Computed values

Compound  Space group  Method  Density [g/cm³]  States at Fermi level [per eV per atom]
Ti2Pd2In  P4/mbm, no. 127  DFT-PBEsol  8.49  1.04